First-principles data

According to r2SCAN, monolayer CuInP2S6 in the CuInP2S6-type structure (in a form with the mobile ion in the middle plane, moved towards the phosphorus, on the polar form's lattice) (remark: not checked against measurements) has an energy relative to the polar form of 298.62 meV per 10-atom cell.